Computed values

marcasite FeS2(100), 11.0 Å thick film by optB88-vdW (remark: doubtful: it includes the strain energy of another functional's geometry) => surface energy σ 2.10 J m-2
Al2GaP3 (Pm), Si-for-P substitution (site 4 of 6), 1 out of 12 by r2SCAN => length of lattice vector a 6.697 Å, lattice parameter b 3.866 Å, unit-cell edge length c 9.569 Å, average distance from the dopant site to its 4 nearest neighbors 2.407 Å, volume change per atom 0.880 %
Cs2NaTiF6 (Fm-3m), neutral Cs vacancy, 30-atom cell, from the pure elements by SevenNet-0 (machine-learned potential) => E_form 1.46 eV
Hf3Zr3C2N4 (P3m1), Ge substituting for C (next to 6 Zr), 1 in 6 by SevenNet-0 (machine-learned potential) => substitution energy E_sub 2.85 eV
L12 Pd3Sn (Pm-3m), Cr substituting for Sn, 1 in 8 by r2SCAN => substitution energy E_sub 1.64 eV
tetragonal TiSrO3, Ir-for-Ti substitution, 1 out of 8 by HSE06 => calculated energy gap between occupied and unoccupied states 1.198 eV, total spin magnetic moment of the cell 1 μB, maximum local spin moment 0.546 μB
Pd2Cu3 (C2/m) by SG4 => near-Fermi-level density of states (DOS, window half-width ≈ 0.4 eV) 0.446 states/eV per atom
NaCl-type GaN, Ru-for-Ga substitution, 1 out of 16 by PBEsol => total spin magnetic moment of the cell 1.062 μB, maximum local spin moment 0.755 μB